DFT results

crystal & space group & case & functional & remark & classical capture barrier from the configuration-coordinate curves (hole capture at charge -1) [eV] \\
\hline
β-Si3N4 & P63/m & Au on Si's site, net spin 1 μB at charge 0 and 0 μB at charge -1 & HISS & the spin is unsure; from an extrapolated curve; such barriers missed their lab check, and real ones can be far lower & 0.47 \\